BiIn (R-3m) by PW91 (remark: doubtful: it includes the strain energy of another functional's geometry) => relative energy vs. the F-43m polymorph 77.06 meV per atom
CoPtSi2 (P21/m) by DFT (LDA) (remark: doubtful: it includes the strain energy of another functional's geometry) => ΔHf -0.73 eV/atom